YNi2B2C (space group I4/mmm), (110) surface, no spin / r²SCAN / vacuum work function: 3.70 eV
Pb2ZnZr6 (space group P-62m) / r²SCAN / crystallographic density Dx: 8.35 g/cc / energy above the convex hull of competing phases: 16 meV per atom / E_coh: 4.88 eV/atom / DOS(EF): 0.90 per eV per atom
strontium chromate (SrCrO4) (space group I41/a) / r²SCAN / net spin moment: 0.00 μ_B/atom
Sr2MgP2 (space group Cmc21) / HSEsol / εs: 13.5
LaIn5 (space group Immm) / r²SCAN / net spin moment: 0.00 μ_B/atom
CoO8P2Sn (space group C2/m) / r2SCAN+U / crystallographic density Dx: 4.43 g/cc / energy above the convex hull of competing phases: 1 meV per atom
β-lead dioxide, (110) slab / r²SCAN / surface energy γ: 0.81 J/m²
GeOsSc (space group P-62m), (10-11) slab / r²SCAN / surface energy γ: 2.05 J/m²